compound & system & method & remark & thermodynamic charge transition level ε(+1/0) above the valence-band maximum of bixbyite In2O3 [eV] \\
\hline
Zn on In's site with added H near the interface of amorphous Al2O3 on bixbyite In2O3(001) & 3.9 Å into the bixbyite In2O3 from interface 1 & HSE06 & one site in one model; a metastable level; its depth differs with its charge; this method missed its lab check & 0.15 \\